First-principles data

Formula; Symmetry; Case; Functional; Remark; Result
reaction CoO(iPr-amd)* → Co(iPr-amd)* + O* on Co(0001); -; iPr-amd: N,N'-diisopropylacetamidinate; rev-vdW-DF2; this method puts whole depositions too far uphill; ΔE of reaction with adsorbates at infinite separation 0.26 eV
titanium nitride; Fm3̄m, #225; freestanding nanowire (growth direction [111], diameter 0.94 nm), 54 atoms/cell, cell formula Ti₂₇N₂₇; RPBE on rescaled r2SCAN geometries; functionals differ widely on its moments; "maximum atomic magnetic moment 0.32 Bohr magnetons; minimum atomic magnetic moment m_min (negative when opposite to the largest moment) -0.02 Bohr magnetons; net total of the atom-resolved magnetic moments (54-atom cell) 3.93 Bohr magnetons"
amorphous SiO2 with 4.1 OH per nm²; -; "band of the bend of OH bonded to Si (mixed with the Si-O stretch of OH bonded to Si; motion of the slab's own bonds; the lower in wavenumber of 2 such; one mode per cell) at the reacting site before the step O-H* + Si(nPr)Cl3 → O-Si(nPr)Cl2* + HCl, 1.5 nm² cell"; r2SCAN+rVV10; "such values missed their lab check in r2SCAN+rVV10; one small patch, and a learned potential made the glass; less sure, as it couples to atoms that were held"; harmonic vibrational wavenumber ν̃ 830 cm-1
reaction GeH₃(NCO)(g) + e⁻ → GeH₂(NCO)(g) + H⁻(g); -; -; ωB97M-V//ωB97X-D3(BJ); not checked against measurements; thermochemical onset at 0 K 2.73 eV
Si–N bond cleavage by HF together with H₃O⁺ in the silicon nitride cluster model Si(NH₂)F₂-NHSiH₃ in aqueous solution; -; 3 extra explicit H2O, [preassociated etchant] = 1 M, associative mechanism; PBE0-D3(BJ)/SMD//B3LYP-D4; this method missed its lab check; "relative Gibbs energy of intermediate 3 (adduct, 25 °C, separated reactants = 0) -45.9 kJ/mol; Gibbs energy of the fourth transition state relative to the separated reactants (Si-F forms and 2 H transfers, 25 °C) -18.1 kJ/mol; ΔG(separated reactants → adduct Int4) at 25 °C -87.2 kJ/mol; ΔG(TS5, Si-N breaking) at 25 °C relative to separated reactants -44.6 kJ/mol; Gibbs free energy change from the separated reactants to the product complex at 25 °C -102.6 kJ/mol"
saddle point of the gas-phase Si(OCH₃)₃(CH₂CH₂CH₃) + SiF(OSiH₃)₃ → SiF(OCH₃)₂(CH₂CH₂CH₃) + Si(OCH₃)(OSiH₃)₃ reaction; -; "singlet path; second reactant: a molecular model of a fluoride; surface modeled: silica"; ωB97X-D3(BJ); -; "Si···O separation in the nascent bond 1.71 Å; Mayer bond order between the bond-forming Si and O atoms 0.88"
Al in place of one Si atom 2.6 Å below the Si/Ti-terminated Ti5Si3(0001) surface; -; -; rev-vdW-DF2; -; "vertical position of Al above the clean surface's outermost atoms -2.55 Å; off-center displacement of Al 0.05 Å; Al–Ti nearest-neighbour distance 2.64 Å; Al–Si nearest-neighbour distance 2.91 Å; net Bader charge of Al -0.90 e; maximum host-atom displacement 0.09 Å"
fluorinated m-HfO₂(1̄11) slab with F coverage of 18.3 nm⁻²; -; one impact of a neutral 15 eV Ar atom, incident along the normal, aimed at a point 0.1 Å from the highest atom, which is F, on a line that passes 0.08 Å from F 1.8 Å above the top and 0.69 Å from Hf at the top, slab at 0 K, at the moment of the greatest force on the projectile; PBEsol on r2SCAN geometries; "not checked against measurements; one trajectory, not a mean"; potential energy U, with U = 0 for the slab at rest and the projectile infinitely far away 7.75 eV
anatase-type TiO₂; -; (001) film clamped to the lattice of SrRuO3, space group P41212, the ideal anatase cell's axes a ≤ b, single domain at 0 K and fixed strain; DFT-LDA; the same calculation in r2SCAN+rVV10 missed its lab check; "mean static relative permittivity 79.3; static εr perpendicular to the film surface 33.3; static dielectric constant along a 102; total (electronic + ionic) dielectric constant along b 102; static dielectric constant along c 33.3"
the gas-phase reaction SbBr3 + NH3 → SbBr2(NH2) + HBr; -; -; transition-state theory on PBE0-D3(BJ)//ωB97M-V; "not checked against measurements; the saddle lies below the separated products; the barrier from the reactants' complex may be much higher"; "common logarithm of the pseudo-unimolecular rate constant in s⁻¹ at 200 °C with the co-reactant at 100 Pa -2.6; common logarithm of the pseudo-unimolecular rate constant in s⁻¹ at 300 °C with the co-reactant at 100 Pa -1.6; common logarithm of the pseudo-unimolecular rate constant in s⁻¹ at 400 °C with the co-reactant at 100 Pa -0.9"
initially bare amorphous Al2O3, after replacing 0.9 O per nm² by 2 Cl each; -; reaction O(surface) + Cl2(g) → 2 Cl(surface) + 1/2 O2(g), 1.11 nm² cell; r2SCAN+rVV10; "not checked against measurements; a rebuilt layer, which a real surface needn't reach; one patch of a glass that a learned potential made"; coverage-averaged reaction energy, 0 → this coverage -1.66 eV
Si(001)-2x1:H; -; "reaction Ge2H6(g) + H* → GeH3* + GeH4(g) (exchange with a surface group; the molecule's Ge atom gives one of its own H atoms to the leaving group, and takes the surface's) at a surface Si atom, 2.36 nm² simulation cell"; HSE06-D3(BJ)//r2SCAN+rVV10; "not checked against measurements; a lower path may exist"; "activation barrier relative to the adsorbed state 1.88 eV; ΔETS with reactants at infinite separation as reference 1.34 eV; Eb,rev referenced to the adsorbed products 1.84 eV; overall energy barrier including desorption (largest rise from any state to a later one) 1.88 eV"
reaction Ru(EtCp)(dmpd)* + O* → Ru(dmpd)* + cyclo[C(CH2CH3)(O)CHCHCHCH]* on Ru(0001) precovered with 7.5 O per nm²; -; 1.59 nm² cell, dmpd: 2,4-dimethylpentadienyl; r2SCAN+rVV10//rev-vdW-DF2; "the same calculation in rev-vdW-DF2 missed its lab check on clean surfaces' barriers; the path may rise further; only an estimate, as no saddle converged"; Ea relative to separately adsorbed reactants 2.52 eV
amorphous Si₃N₄, surface groups: 4.3 NH₂/nm² + 4.3 NH/nm²; -; "bis(acetylacetonato)dioxomolybdenum adsorbed on a full inhibitor layer of acetic acid (bound by AcOH + NH2* → C2H3O2* + NH3; 4.3 per nm²), less one molecule per cell,, 1.16 nm² periodic slab model"; r2SCAN+rVV10; "crowded by its periodic images; one patch of a glass that a learned potential made; the slab has a lower form"; "minimum O(molecule)–H(surface) distance 2.07 Å; Δz of the precursor's Mo from the undisturbed layer's top heavy atom, positive above it 0.1 Å; net Bader charge of the adsorbed molecule -0.01 e"
amorphous InGaZnO₄ (a-InGaZnO₄); -; "Ga atom (neighbours O at 1.79, 1.87 and 1.87 Å; nearest metal Zn at 2.76 Å; 1.72 Å from the defect) with the most spin in its sphere at an O vacancy (charge +1; the missing O was bonded to 2 Ga and 1 Zn; nearest metals Ga at 1.7 Å, Zn at 1.9 Å, In at 2.8 Å, Ga at 2.8 Å and In at 3.4 Å)"; DFT (r2SCAN); "not checked against measurements; a learned potential made the glass; this method's Ga and In couplings were 30 to 70% too small in two measured radicals; the isotropic part lacks core polarization; this form is never the stable one in HSE06"; "A_iso(⁶⁹Ga) 1423 MHz; ⁶⁹Ga principal hyperfine coupling (smallest in magnitude) 1350 MHz; ⁶⁹Ga hyperfine coupling Ayy (intermediate-magnitude principal value) 1352 MHz; ⁶⁹Ga hyperfine principal value (largest in magnitude) 1566 MHz"
monoclinic zirconia; -; interstitial Zr (Zrᵢ), charge +3, spin 1/2, about C1 symmetry, nucleus: Zr with 7 O at 2.01 to 2.26 Å, 2.96 Å from the atom with the most spin; PBEsol on HSE06 geometries; "hardly checked against measurements for such a metal; much of the isotropic part may be the PAW potential's error; the isotropic part is numerically unsure by about 3 MHz; the orbital term is left out, and may be large; the isotropic part lacks core polarization"; ⁹¹Zr isotropic hyperfine coupling constant 4.82 MHz
rupture of the Si–Br bond on acid (H₃O⁺) hydrolysis of SiH₃-Br in water; -; 3 added explicit waters, c(etchant) = 1 mol/L, along the associative path; r2SCAN-D4/SMD//B3LYP-D4; "this method missed its lab check; the change with temperature is unreliable; rough, as its top isn't a saddle; probably too high, as the hydronium must stay beside the bond"; "log10 of the reaction rate per bond in 1/s from the Eyring equation at 80 °C with 1 M etchant 3.6; log10 of the reaction rate per bond in 1/s from the Eyring equation at 160 °C with 1 M etchant 4.0"
monoclinic gallium oxide; -; Se-for-O substitution (Se_O), O site (CN = 3, two octahedral Ga neighbors), charge state 0, defect density 1e20 cm^-3, mean over crystal directions; HSE06 (partly with r2SCAN force constants) + T-matrix and Boltzmann transport; the same calculation in r2SCAN missed its lab check; "κph at 300 K for a 20 nm phonon-boundary scattering length 4.97 W m⁻¹ K⁻¹; κph at 300 K for a 100 nm phonon-boundary scattering length 7.76 W m⁻¹ K⁻¹; κph at 300 K for a 1000 nm phonon-boundary scattering length 11.7 W m⁻¹ K⁻¹"
rutile TiO2 with 2 Sc for Ti and 1 O vacancy in 8 formula units; -; lowest arrangement found, (110) film clamped to the lattice of RuO2, space group Imm2, the ideal rutile cell's axes a ≤ b, single domain at 0 K and fixed strain; r2SCAN+rVV10 with PBEsol's Born charges and ε∞; "this method missed its lab check; for one orientation of the dopants; r2SCAN+rVV10 missed a lab check of how strain shifts anatase's soft mode; undoped rutile TiO2 comes out much too soft"; "electric-field-induced polarisation at 1 MV/cm along the softer of the two film-normal directions 1.51 μC/cm²; stored energy density U (E = 1 MV/cm, out of plane, softer polarity) 0.75 J/cm³"
an isolated pair of neutral Ne and Cs atoms; -; lowest electronic state found, relative to the separate atoms; scalar-relativistic CCSD(T); not checked against measurements; "V(r = 0.2 Å) 9732.5 eV; V(r = 0.25 Å) 6000.1 eV; V(r = 0.3 Å) 3987.5 eV; V(r = 0.4 Å) 1980.6 eV; V(r = 0.45 Å) 1434.0 eV; V(r = 0.5 Å) 1062.0 eV"
a single Cu adatom on Ta(110) with Ga in a quarter of its top layer; -; -; DFT (PBEsol); "the same calculation in r2SCAN+rVV10 missed its lab check on metal adatoms; the added element's arrangement is assumed"; energy of adsorption from the free atom (negative for stable adsorption) -3.819 eV
InP(110) + 12.2 F/nm² (adsorbed on the bare surface); -; removal of one surface atom as PF3(g), in-plane supercell area: 1.47 nm2; RPBE//r2SCAN+rVV10; "not checked against measurements; a rebuilt layer, which a real surface needn't reach; an upper bound"; ΔE_removal at the most favorable site found, with any ligands drawn from the surface 0.11 eV
gas-phase dissociation Mo(O)Et → MoO + C2H5; -; -; ωB97M-V//ωB97X-D3(BJ); not checked against measurements; BDE(0 K) 2.70 eV
reaction SiH2I2* → SiH2I* + I* on Si-terminated PtSi(011) (axes b < a < c) precovered with 3.8 CH2CHCH2 per nm²; -; periodic surface cell of 1.58 square nanometres; harmonic transition-state theory on RPBE//rev-vdW-DF2; the barrier may be too high, as the path starts above the reactants' lowest state; "common logarithm of the rate constant of the back reaction in s⁻¹ per site, at 300 °C and unit coverages -3.2; log10(reaction probability per collision from the gas) at 300 °C, site blocking by the layer ignored -19.5"
reaction Ni(dmap)2(g) + 2 SiH3CH3(g) → NiSi2(s) + 2 CH3CHCHN(CH3)CH3(g) + 2 CO(g) + 7 H2(g); -; dmap: 1-dimethylamino-2-propoxide; ωB97M-V with measured sublimation enthalpies and rev-vdW-DF2's formation energy of the solid; this method missed its lab check; ΔH_rxn(298 K) 2.76 eV
AlN(10-10), with one F on each top Al and one H on each top N, after adsorbing 6.5 HF per nm²; -; in-plane supercell area: 0.93 nm2; r2SCAN+rVV10; a rebuilt layer, which a real surface needn't reach; "pre-modification mean Bader charge of surface Al that becomes bonded to 1 added F 2.51 e; mean net atomic charge (Bader) after modification, surface Al with 1 added F neighbours 2.54 e; ⟨d(Al–N)⟩ of the intact back bonds before modification for surface Al bonded to 1 of the added F atoms 1.885 Å; post-modification average Al–N back-bond distance (unbroken bonds) at surface Al sites with 1 added F 1.884 Å"
gas-phase reaction Co(MeCp)(CO)2 + NH3 → Co(NH2)(CO)2 + MeCpH; -; -; r2SCAN-D4//PBE0-D3(BJ); "not checked against measurements; a ground state's spin is unsure"; molar enthalpy of reaction, Δ_rH_m, at 298 K 212.6 kJ/mol
OH-terminated amorphous TiO₂ (4.1 OH nm⁻²); -; acetic acid adsorbed, at a gas pressure of 10 Pa, in a 1.46 nm² simulation cell; transition-state theory on optB88-vdW//r2SCAN+rVV10; "not checked against measurements; one patch of a glass that a learned potential made"; log10(θ) at adsorption-desorption equilibrium for the intact molecule, 250 °C, reactions ignored -2.2
gaseous SiH2(NH2); -; name: amidodihydridosilicon; ωB97X-D3(BJ); -; "Hirshfeld partial charge on silicon 0.22 e; charge from Hirshfeld population analysis on each terminal H bound to the central Si -0.07 e; Hirshfeld group charge q(NH2) of the amido ligand -0.07 e; unpaired spin population on silicon from Hirshfeld analysis 0.73; Hirshfeld spin population per terminal H on the central Si 0.06; spin population of the amido fragment from Hirshfeld analysis 0.15"
ferroelectric lithium tantalate; -; Mo interstitial defect (Moᵢ); DD-RSH-CAM; "a lower state may be missing; less sure for a partly filled d or f shell; an unsure finite-size correction; the guest may have taken a host atom's site; this method missed its lab check"; "(+6/+5) charge transition level above the VBM 2.82 eV; (+6/+5) charge transition level below the CBM 3.80 eV"
a shorted capacitor of wurtzite Al0.75Sc0.25N (0001) between Zr(0001) electrodes; -; 8 cation planes thick, ordered alloy with zigzag chains of the rarer cation, hcp Zr strained to fit the film, single domain, at the interface that the polarization points toward; r2SCAN+rVV10; "not checked against measurements; an interface reacted"; "areal density of Sc(film)–Zr(electrode) contacts 8.4 per nm²; shortest Sc(film)–Zr(electrode) distance 3.11 Å; average Sc–Zr contact length (Sc in the film, Zr in the electrode) 3.21 Å"
solid Zr(C5H4tBu)2Cl2; -; molecular crystal, space group P21, 2 formula units per primitive cell, hypothetical packing copied from the Ti analogue; PBE0-D4//rev-vdW-DF2; the same calculation in rev-vdW-DF2 missed its lab check on differences between like compounds; "magnitude of the static lattice energy (vibrations neglected) 120.3 kJ/mol; enthalpy of sublimation at 298 K, estimated as the static sublimation energy minus 2RT 115.3 kJ/mol; D4 dispersion contribution to the static sublimation energy 118.7 kJ/mol"